Calculated properties

Q: What does DD-r2SCAN give for an interstitial C atom (C_i) in monoclinic HfO2 in P2_1/c (net spin 1 μB at charge -1 and 0 μB at charge -2, in a metastable form at charge -1) (remark: one charge is never the lowest (negative U))?
A: The configuration-coordinate difference ΔQ between the q = -1 and q = -2 equilibrium geometries is 2.90 amu^½ Å and the largest atom displacement on changing charge state, -1/-2 is 0.28 Å.

Q: What does hybrid DFT (HSE06) give for an interstitial C atom (C_i) in β-Si3N4 in P6_3/m (net spin 1 μB at charge -3 and 0 μB at charge -4, in a metastable form at charge -3) (remark: one charge is never the lowest (negative U); the same atoms are lower as another defect; an unsure charge correction)?
A: The configuration-coordinate difference ΔQ between the q = -3 and q = -4 equilibrium geometries is 1.40 amu^½ Å and the largest atom displacement on changing charge state, -3/-4 is 0.18 Å.